H2 Mg1 O4 Sn1 (C2/m)
functional: r²SCAN+rVV10
atomic volume: 9.9 Å3/atom

Au1 Ta2 W1 (Fm-3m)
functional: DFT (r2SCAN)
atomic volume: 17.2 Å3/atom

C28 Cu1 Hf32 S8 (R3m)
functional: DFT (PBEsol)
atomic volume: 13.5 Å3/atom

Br1 F1 Ga2 La5 Ni2 Pt1 Si3 (R3m)
functional: r²SCAN+rVV10
atomic volume: 22.3 Å3/atom

Al3VO6 (Pna21)
functional: hybrid DFT (HSE06)
theoretical Eg (direct): 3.38 eV

Fe4 O21 Se6 (P-1)
functional: r²SCAN+U
atomic volume: 16.5 Å3/atom

CsRbSi2Te4 (Fmm2)
functional: DFT (r2SCAN)
atomic volume: 44.0 Å3/atom

La3CSb (Pm-3m), (110) surface
functional: r²SCAN+rVV10
surface energy per unit area: 0.90 J m⁻²

thallium chloride (I41/amd)
functional: r²SCAN+rVV10
net magnetic moment μ: 0.00 μB per atom

Co4Si3B (R3)
functional: DFT (r2SCAN)
mass per unit volume: 6.88 g/cm³
energy above the convex hull of competing phases: 122 meV per atom
atomization energy per atom: 5.20 eV atom⁻¹
electronic density of states at the Fermi level N(EF): 0.29 per eV per atom

Al1 Se3 Si2 Zr3 (Pmmn)
functional: DFT (r2SCAN)
net magnetic moment μ: 0.00 μB per atom

C2 Hf1 Ta1 (10-14) surface (R-3m)
functional: DFT (r2SCAN)
r2SCAN molecular adsorption energy of N2: -0.40 eV